Simulation summary

crystal & system & theory & remark & isotropic ¹H hyperfine coupling [MHz] & principal ¹H hyperfine value (smallest in size) [MHz] & principal ¹H hyperfine value (middle in size) [MHz] & principal ¹H hyperfine value (largest in size) [MHz] \\
\hline
amorphous 3:2:1 indium-gallium-zinc oxide & H atom (neighbours Zn at 1.74 Å (which has 4 O), In at 1.94 Å (4 O); nearest O at 2.72 and 2.81 Å) at an O vacancy holding one H (charge 0; as H on metal; the missing O was bonded to 2 In, 1 Ga and 1 Zn; nearest metals Zn at 1.9 Å, Ga at 2.0 Å, In at 2.5 Å, In at 3.0 Å and In at 3.6 Å) & r²SCAN & not checked against measurements; a learned potential made the glass; it may ionize in a larger cell; this form is never the stable one in HSE06 & 94 & 89.0 & 90.0 & 102 \\
amorphous InGaZnO$_{4}$ quenched at 270 K/ps & H atom (neighbours In at 1.88 Å (which has 5 O), Ga at 2.08 Å (3 O), In at 2.32 Å (3 O); nearest O at 2.72 and 2.74 Å) at an O vacancy holding one H (charge 0; as H on metal; the missing O was bonded to 2 In and 1 Ga; nearest metals In at 2.0 Å, In at 2.1 Å, Ga at 2.2 Å, Ga at 3.4 Å and In at 3.5 Å) & r²SCAN & not checked against measurements; a learned potential made the glass; the structure isn't a minimum in HSE06; this form is never the stable one in HSE06 & 184 & 177 & 178 & 196 \\
a-GaZnO (Ga:Zn = 1:5) & H atom (neighbours Ga at 1.58 Å (which has 3 O), Zn at 1.76 Å (3 O); nearest O at 2.44 and 2.60 Å) at an O vacancy holding one H (charge 0; as H on metal; the missing O was bonded to 2 Ga and 1 Zn; nearest metals Ga at 1.8 Å, Ga at 1.8 Å, Zn at 1.9 Å, Zn at 3.3 Å and Zn at 3.4 Å) & r²SCAN & not checked against measurements; a learned potential made the glass; it may ionize in a larger cell; this form is never the stable one in HSE06 & 106 & 101 & 102 & 114 \\
amorphous In-Ga oxide (In:Ga = 1:2) & H atom (neighbours Ga at 1.58 Å (which has 3 O), Ga at 2.13 Å (3 O); nearest O at 2.58 and 2.76 Å) at an O vacancy holding one H (charge 0; as H on metal; the missing O was bonded to 1 In and 2 Ga; nearest metals Ga at 1.8 Å, Ga at 1.9 Å, In at 2.5 Å, In at 3.3 Å and Ga at 3.4 Å) & LAK on r2SCAN geometries & not checked against measurements; a learned potential made the glass; this form is never the stable one in HSE06 & 48.8 & 39.2 & 39.8 & 67.5 \\
a-GaZnO (Ga:Zn = 5:1) & H atom (neighbours Zn at 1.73 Å (which has 3 O), Ga at 1.81 Å (3 O); nearest O at 2.55 and 2.77 Å) at an O vacancy holding one H (charge 0; as H on metal; the missing O was bonded to 2 Ga and 1 Zn; nearest metals Ga at 1.6 Å, Ga at 1.9 Å, Zn at 2.3 Å, Ga at 3.0 Å and Ga at 3.3 Å) & r²SCAN & not checked against measurements; a learned potential made the glass; this form is never the stable one in HSE06 & 273 & 267 & 268 & 283 \\
a-GaZnO (Ga:Zn = 1:2) & H atom (neighbours Ga at 1.62 Å (which has 3 O), Zn at 1.82 Å (3 O); nearest O at 2.81 and 2.84 Å) at an O vacancy holding one H (charge 0; as H on metal; the missing O was bonded to 1 Ga and 3 Zn; nearest metals Ga at 1.7 Å, Zn at 2.0 Å, Zn at 2.8 Å, Zn at 3.1 Å and Ga at 3.5 Å) & HSE06 on r2SCAN geometries & not checked against measurements; a learned potential made the glass; the structure isn't a minimum in HSE06; it may ionize in a larger cell; this form is never the stable one in HSE06 & 3.6 & 2.4 & 2.5 & 5.8 \\
amorphous In-Ga-Zn oxide (In:Ga:Zn = 4:1:1) & H atom (neighbours Zn at 1.59 Å (which has 3 O), In at 1.86 Å (4 O); nearest O at 2.27 and 2.51 Å) at an O vacancy with one H 2.9 Å away (charge 0; as H on metal; the missing O was bonded to 3 In and 1 Zn; the metals nearest to the vacant site are In at 2.1 Å, In at 2.2 Å, Zn at 2.3 Å, In at 2.3 Å and In at 3.6 Å) & HSE06 on r2SCAN geometries & not checked against measurements; a learned potential made the glass; it may ionize in a larger cell; this form is never the stable one in HSE06 & 22.7 & 21.4 & 21.6 & 24.9 \\
am-Ga$_{2}$O$_{3}$ & H atom (neighbours Ga at 1.67 Å (which has 3 O), Ga at 1.97 Å (4 O); nearest O at 2.50 and 2.51 Å) at an O vacancy holding one H (charge 0; as H on metal; the missing O was bonded to 3 Ga; nearest metals Ga at 1.5 Å, Ga at 1.7 Å, Ga at 2.7 Å, Ga at 2.8 Å and Ga at 3.4 Å) & r²SCAN & not checked against measurements; a learned potential made the glass; this form is never the stable one in HSE06 & 164 & 158 & 160 & 175 \\
amorphous In-Zn oxide (In:Zn = 1:5) & H atom (neighbours Zn at 1.69 Å (which has 3 O), Zn at 1.76 Å (4 O); nearest O at 2.41 and 2.55 Å) at an O vacancy with one H 2.7 Å away (charge 0; as H on metal; the missing O was bonded to 1 In and 2 Zn; the metals nearest to the vacant site are In at 1.7 Å, Zn at 2.2 Å, Zn at 2.5 Å, Zn at 2.6 Å and Zn at 3.1 Å) & r²SCAN & not checked against measurements; a learned potential made the glass; this form is never the stable one in HSE06 & 78.2 & 76.7 & 77.0 & 80.7 \\
a-InGaO (In:Ga = 1:5) & H atom (neighbours Ga at 1.72 Å (which has 4 O), In at 1.84 Å (4 O); nearest O at 2.38 and 2.42 Å) at an O vacancy with one H 3.9 Å away (charge 0; as H on metal; the missing O was bonded to 1 In and 2 Ga; the metals nearest to the vacant site are Ga at 1.8 Å, In at 1.8 Å, Ga at 2.3 Å, In at 3.3 Å and Ga at 3.5 Å) & r²SCAN & not checked against measurements; a learned potential made the glass; this form is never the stable one in HSE06 & 3.1 & 2.3 & 2.5 & 4.6 \\
amorphous 3:1:1 indium-gallium-zinc oxide & H atom (neighbours In at 1.72 Å (which has 4 O), In at 2.18 Å (4 O); nearest O at 2.11 and 2.61 Å) at an O vacancy with one H 2.4 Å away (charge 0; as H on metal; the missing O was bonded to 3 In and 1 Ga; the metals nearest to the vacant site are Ga at 1.6 Å, In at 2.3 Å, In at 2.5 Å, In at 3.6 Å and Ga at 3.8 Å) & r²SCAN & not checked against measurements; a learned potential made the glass; it may ionize in a larger cell; this form is never the stable one in HSE06 & 92.4 & 90.4 & 90.9 & 95.7 \\